DFT results

1. clean Al(111), reaction CCTBA → CO* + C11H10Co2O5* (dissociative adsorption), lateral cell area of 1.10 nm²: RPBE//r2SCAN+rVV10 (remark: not checked against measurements; a more strongly bound state lies off this path) adsorption energy before reaction (negative if bound) 0.25 eV
2. SiH2Br2 adsorbed on Sc/Si-terminated ScSi(010) (axes c < a < b): optB88-vdW//rev-vdW-DF2 (remark: the same calculation in rev-vdW-DF2 missed its lab check; an adsorbate has partly split; some starts fell apart, so it may be short-lived) adsorption energy, with more negative values meaning stronger binding -3.30 eV, formation energy w.r.t. HBr(g) + SiH$_4$(g) + H$_2$(g) -4.87 eV
3. bilayer of H-WSTe (S-W-Te from the bottom) on H-WSTe (Te-W-S from the bottom) in AbA AbA stacking, registry given bottom first, anions in caps: optB86b-vdW (remark: not checked against measurements; sensitive to the choice of valence shells) total energy relative to the AbA BcB configuration 82.74 meV per unit cell, vertical distance between the nearest atomic planes of adjacent layers 3.611 Å
4. hexagonal BN, vacancy–C complex (V$_{\mathrm{N}}$–C$_{\mathrm{B}}$), at the measured lattice, charge -1, spin 1/2, about C1 symmetry, nucleus: C with 2 B at 1.55 to 1.71 Å and 1 N at 1.60 Å, part of the defect and with the most spin: PBEsol on HSE06 geometries (remark: this charge is never the stable one) isotropic HFCC for ¹³C 49.8 MHz, dipolar part of the ¹³C hyperfine interaction, (A∥ − A$_{iso}$)/2 50.4 MHz, ∫(ρ↑ − ρ↓) dV over the atom's Voronoi cell 0.536 electrons
5. amorphous In-Ga-O with In:Ga = 3:1, O atom (bonded to 3 In and 1 Ga; 3.28 Å from the defect) at an O vacancy (charge +2; the missing O was bonded to 3 In and 1 Ga; nearest metals In at 2.1 Å, In at 2.2 Å, In at 2.6 Å, Ga at 2.6 Å and In at 3.6 Å): DFT-r2SCAN (remark: not checked against measurements; a learned potential made the glass; without the cell's charged background, about 0.2 eV higher per unit of positive charge; with the core hole its sign may differ) initial-state contribution to the O 1s binding energy shift from the average over O atoms in the defect-free film 0.35 eV, change in the atom's initial-state O 1s binding energy on introducing the defect -0.04 eV
6. amorphous AlF3, ligand transfer F* + Hacac → acac* + HF, which hands acac to a top Al atom (originally bonded to 5 F), 1.39 nm² cell: rev-vdW-DF2//r2SCAN+rVV10 (remark: r2SCAN+rVV10 missed its lab check on barriers; a higher saddle may lie on the way; a lower path may exist; one site of one small amorphous model; the barrier may be largely the molecule's release from another site; the product has a lower form) overall energy barrier, desorption included (largest energy rise from any state to any later state) 2.56 eV
7. the reaction HCOOH* → HCO* + OH* on Ru(0001) precovered with 1.9 (MeCp) per nm², 1.59 nm² cell: harmonic transition-state theory on rev-vdW-DF2 (remark: this method missed its lab check on clean surfaces' barriers; any barrier to entering the layer is left out) log10 of the unblocked reaction probability per gas-surface encounter at 300 °C (no blocking by the layer) -0.3
8. Ca interstitial in a-Ta$_3$N$_5$, charge state +2, averaged over cells: DFT-r2SCAN (remark: a learned potential made the glass) Bader net charge q$_B$ of Ca at the initial site of the migration path 1.57 e, total spin moment at the initial state (IS) of the hop 0.0 μB, d$_{NN}$(Ca) in the initial state of migration 2.33 Å, initial-state strain energy of the glass matrix for migration 0.92 eV
9. reaction Al(CH3)(Cp)* → Al(CH3)* + (Cp)* on Al-terminated NiAl(100): harmonic transition-state theory on r2SCAN+rVV10//rev-vdW-DF2 (remark: the same calculation in rev-vdW-DF2 missed its lab check on barriers; no saddle, as the path falls straight to the products) 300 °C reverse rate constant per site at unit coverages, log10(k/s⁻¹) 1.2
10. transition state no. 3 for the NH$_3$-aided aqueous hydrolysis of the Si-O bond in the SiO$_2$ cluster model Si(OSiH$_3$)$_3$-OH, 3 further explicit waters, etchant at 1 mol/L, associative path; at this point: H transfer: B3LYP-D4/C-PCM internuclear distance of the scissile Si–O bond to the leaving group 1.904 Å, magnitude of the imaginary vibrational frequency 554 cm⁻¹
11. Mo(C$_6$H$_6$)(CO)$_3$ adsorbed on Mo(110) with a precoverage of 9.1 NH nm⁻², lateral cell area: 1.75 nm²: rev-vdW-DF2 (remark: this method missed its lab check on clean surfaces; the layer rearranges into a lower form than its reference) adsorption energy, with more negative values meaning stronger binding -3.79 eV
12. Ir(111), with a quarter layer of O in fcc hollows (2×2), C atom (bonded to 3 H and C; one of 3 alike) of intact adsorbed tBuOH, coverage 0.98 per nm²: r2SCAN on r2SCAN+rVV10 geometries (remark: the hole is probably overscreened in this small cell) Bader charge on C in the core-hole state, including the charge of the hole -1.10 e, adsorbate's uptake of Bader electrons in response to core ionisation (overstates the charge transfer) 0.22
13. ZrSiO$_4$ in non-crystalline form, reaction Si-O + H2 → Si-H + H-O of one molecule with one Si-O bond, at the saddle point for breaking a typical 1.64 Å bond between the Si under attack (4 O neighbors) and the leaving O (2 Si neighbors, bond angle 120°): r2SCAN+rVV10 (remark: a learned potential made the glass; other bonds change too; the highest of 2 saddles) imaginary normal-mode frequency with the remainder of the glass matrix immobilized 1092 cm⁻¹, distance of the departing oxygen atom from the attacked silicon atom 1.82 Å, internuclear distance r between the target silicon and the molecule's hydrogen atom that attacks it 1.63 Å, H–H separation between the attacking and transferring atoms of the molecule 1.21 Å, O···H distance (leaving atom to transferred atom) 1.12 Å
14. 3C-SiC (F-43m), W on Si's site, neutral, 2 unpaired electrons, 1e20 defects/cm³: PBEsol (partly with r2SCAN force constants) + T-matrix and Boltzmann transport (remark: the same calculation in r2SCAN missed its lab check; leaves out scattering by the defect's spin or reorientation; from a small supercell, whose images affect the defect strongly; the force constants are rough; sensitive to a small gap between the defect's levels) phonon thermal conductivity degradation (T = 300 K) 66 %, increase in thermal resistivity at room temperature 4.1 m K/kW
15. hafnium zirconium oxide HfZrO$_4$ (No. 7), Y–N complex (Y$_{\mathrm{Hf}}$–N$_{\mathrm{O}}$), polar orthorhombic phase, Hf and Zr in alternate (001) planes, charge +3, spin 1/2, on the O site with 2 Hf and 1 Zr at a mean 2.11 Å, about C1 symmetry, nucleus: O with 1 N at 1.33 Å, 2 Zr at 2.24 to 2.27 Å and 1 Hf at 2.70 Å, 1.33 Å from the atom with the most spin: DD-PBE0 on HSE06 geometries isotropic ¹⁷O HFCC -20.4 MHz, anisotropic ¹⁷O hyperfine coupling constant b (A∥ = a + 2b) -38.4 MHz, ¹⁷O NQCC -11.5 MHz, ∫(ρ↑ − ρ↓) dV over the atom's Voronoi cell 0.210 electrons
16. BH$_3$ on Rh(100): detailed balance with unit sticking on optB88-vdW//rev-vdW-DF2 (remark: the same calculation in rev-vdW-DF2 missed its lab check on binding energies) log10 k$_{des}$(200 °C) in s⁻¹ -11.7, log10 k$_{des}$(300 °C) in s⁻¹ -6.9, log10 k$_{des}$(400 °C) in s⁻¹ -3.5
17. amorphous In-Ga-Zn oxide (In:Ga:Zn = 3:2:1), In atom (with a share of the trapped electrons; neighbours O at 2.18, 2.18, 2.18 and 2.31 Å; nearest metal In at 2.84 Å; 3.67 Å from the defect) at an O vacancy holding one H (charge -1; as H on metal; the missing O was bonded to 1 In, 1 Ga and 1 Zn; nearest metals Zn at 1.9 Å, Ga at 1.9 Å, In at 2.2 Å, Ga at 3.2 Å and In at 3.7 Å): DFT-r2SCAN (remark: not checked against measurements; a learned potential made the glass; metals trap two of the electrons, and in HSE06 such forms are almost never as stable as charge +1; without the cell's charged background, about 0.2 eV higher per unit of positive charge; with the core hole its sign may differ) initial-state contribution to the In 1s binding energy shift from the average over In atoms in the defect-free film 0.47 eV, change in the atom's initial-state In 1s binding energy on introducing the defect 0.43 eV
18. amorphous Si3N4 with 4.3 F and 4.3 NH per nm², etch step (*N)3SiF + CH3F(g) → (*N)2SiF2 + *N(CH3) (CH3F breaking the Si-N back bond), at the Si that starts bonded to F at 1.58, N at 1.73, N at 1.77 and N at 1.80 Å, whose 1.80 Å bond breaks, 1.16 nm² cell: RPBE//r2SCAN+rVV10 (remark: not checked against measurements; one patch of a glass that a learned potential made; one site of one small amorphous model; the surface is metastable, as it has a lower form) reactant adsorption energy (negative if bound) -0.02 eV
19. bromellite (BeO), Be-site vacancy (V$_{\mathrm{Be}}$), net spin moment: 3 μB for charge +1, 2 μB for charge 0: DFT-r2SCAN mass-weighted displacement ΔQ between charge states +1 and 0 0.57 amu^½ Å, ΔR$_{max}$ between charge states +1 and 0 0.06 Å
20. amorphous In-Zn-O with In:Zn = 5:1, O atom (bonded to 3 In; 3.79 Å from the defect) at interstitial H (charge -1; as a hydroxyl; nearest metals Zn at 2.2 Å, In at 2.3 Å, In at 2.6 Å, In at 2.8 Å and In at 3.4 Å): LAK on r2SCAN geometries (remark: such values missed their lab check; a learned potential made the glass; it may ionize in a larger cell; metals trap two of the electrons, and in HSE06 such forms are almost never as stable as charge +1) C_Q(¹⁷O) 5.13 MHz
21. SiH$_2$I adsorbate on Si-terminated CoSi$_2$(111) bearing 9.0 Cl atoms nm⁻², lateral cell area: 1.12 nm²: rev-vdW-DF2 (remark: this method missed its lab check on clean surfaces; the surface itself rearranges; the layer rearranges into a higher form than its reference, and a lower one may exist; may include a further rebuilding of the surface) formation energy w.r.t. SiH$_4$(g) + HI(g) + H$_2$(g) -0.16 eV, shift in adsorption energy vs. the clean surface (positive if weaker) 1.64 eV
22. trimethylsilylated amorphous SiO$_2$ (2.1 OSiMe3 and 2.1 OH per nm²), one impact of a neutral 25 eV Ar atom, normal incidence aimed 1.65 Å from H and 0.92 Å from O, these being 1.5 Å above and 1.2 Å below the top respectively, slab at 0 K: r2SCAN molecular dynamics (remark: one trajectory, not a mean; a learned potential made the glass) Ar projectile depth at deepest penetration (from the topmost host atom, positive downward) 3.60 Å, distance of closest approach between the projectile and any C atom 2.65 Å, distance of closest approach between the projectile and any H atom 1.84 Å, distance of closest approach between the projectile and any O atom 1.77 Å, distance of closest approach between the projectile and any Si atom 2.26 Å
23. Ruddlesden-Popper Sr4Hf3O10, (001) film at -2% biaxial strain, space group P21/c, the ideal Ruddlesden-Popper cell's axes a ≤ b: PBEsol on r2SCAN+rVV10 geometries (remark: not checked against measurements; the Ruddlesden-Popper cell can't hold tilts that may lower it) average Born effective charge of O along the a axis -2.66 e, site-averaged b-axis Born effective charge of oxygen -2.66 e, ⟨Z*$_{cc}$⟩ of O -2.69 e
24. a shorted capacitor of wurtzite Al0.67Sc0.33N (0001) on Mo(110) and under Ru(0001), 8 cation planes thick, ordered alloy with zigzag chains of the rarer cation, bcc Mo and hcp Ru strained to fit the film, abrupt single-domain model: PBEsol on r2SCAN+rVV10 geometries (remark: not checked against measurements) average electron barrier of the two contacts, poled up minus poled down -0.10 eV